Calculated properties

monoclinic Rb5Zr2F13 (#12)
functional: r2SCAN shifted to the HSE06 gap
589 nm index of refraction with vibration direction nearly normal to (001): 1.45
real part of the refractive index at 589 nm with the electric field 10° off the a axis: 1.45
index of refraction for b-polarized light (589 nm): 1.46

tetragonal BaScTe2F (#123)
functional: r2SCAN+rVV10 shifted to the HSE06 gap
ordinary-ray index of refraction at a wavelength of 589 nm: 3.52
refractive index for 589 nm light polarised parallel to the c-axis: 2.58